{"formula": "MnRh2WO8", "sg": "Cmmm", "case": "(100) plane strained biaxially by -2.4%", "xc": "DFT (r2SCAN)", "maximum distance from W to its first-shell neighbors [Å]": 1.926, "out-of-plane strain ε⊥ for the (100) orientation [%]": 1.111}
{"formula": "triclinic CuWO4", "sg": "P-1", "case": "(001) plane strained biaxially by -1.2%", "xc": "DFT (r2SCAN)", "maximum distance from W to its first-shell neighbors [Å]": 2.168, "out-of-plane strain ε⊥ for the (001) orientation [%]": 1.253}
{"formula": "Nb11W", "sg": "Immm", "case": "external pressure of 10 GPa", "xc": "DFT (r2SCAN)", "maximum distance from W to its first-shell neighbors [Å]": 2.787, "change in cell volume [%]": -4.863}
{"formula": "W2Mo2SeTe7", "sg": "Cm", "case": "+2% biaxial strain in the (100) plane", "xc": "r2SCAN+rVV10", "maximum distance from W to its first-shell neighbors [Å]": 2.750, "out-of-plane strain ε⊥ for the (100) orientation [%]": -1.033}
{"formula": "W2Pt2AlCu", "sg": "P21/m", "case": "(001) plane strained biaxially by -3%", "xc": "DFT (r2SCAN)", "remark": "doubtful", "maximum distance from W to its first-shell neighbors [Å]": 2.977}
{"formula": "NbW5Mo", "sg": "Fmm2", "case": "(001) plane strained biaxially by +2.25%", "xc": "DFT (r2SCAN)", "maximum distance from W to its first-shell neighbors [Å]": 3.249, "out-of-plane strain ε⊥ for the (001) orientation [%]": -1.885}
{"formula": "W3MoSe4Te4", "sg": "Pm", "case": "(001) plane strained biaxially by -3%", "xc": "r2SCAN+D3(BJ)", "maximum distance from W to its first-shell neighbors [Å]": 2.813, "out-of-plane strain ε⊥ for the (001) orientation [%]": 2.610}
{"formula": "β-WB", "sg": "Cmcm", "xc": "DFT (r2SCAN)", "maximum distance from W to its first-shell neighbors [Å]": 2.483}
{"formula": "W2S3Se", "sg": "Cm", "case": "(100) plane strained biaxially by +1.2%", "xc": "r2SCAN+D3(BJ)", "maximum distance from W to its first-shell neighbors [Å]": 2.537, "out-of-plane strain ε⊥ for the (100) orientation [%]": -0.635}
{"formula": "MoW3Te8", "sg": "Imm2", "xc": "r2SCAN+rVV10", "maximum distance from W to its first-shell neighbors [Å]": 2.727}
{"formula": "Bi2WO6", "sg": "C2/m", "case": "uniaxial [010] strain of -4.5%", "xc": "DFT (r2SCAN)", "maximum distance from W to its first-shell neighbors [Å]": 2.311, "mean lateral strain ε_lat [%]": 2.000}
{"formula": "W18O49", "sg": "P2/m", "case": "+1.5% biaxial strain in the (001) plane", "xc": "DFT (r2SCAN)", "maximum distance from W to its first-shell neighbors [Å]": 2.129, "out-of-plane strain ε⊥ for the (001) orientation [%]": -0.988}
{"formula": "Ta2WVS8", "sg": "Imm2", "xc": "r2SCAN+D3(BJ)", "maximum distance from W to its first-shell neighbors [Å]": 2.413}
{"formula": "Ta3W2Mo3", "sg": "Immm", "xc": "DFT (r2SCAN)", "maximum distance from W to its first-shell neighbors [Å]": 3.204}
{"formula": "WMo3VC5", "sg": "Amm2", "case": "uniaxial [001] strain of +2%", "xc": "DFT (r2SCAN)", "maximum distance from W to its first-shell neighbors [Å]": 2.201, "mean lateral strain ε_lat [%]": -0.427}
{"formula": "NbWSe5", "sg": "P21/m", "case": "(100) plane strained biaxially by +0.8%", "xc": "r2SCAN+rVV10", "maximum distance from W to its first-shell neighbors [Å]": 2.815, "out-of-plane strain ε⊥ for the (100) orientation [%]": -0.778}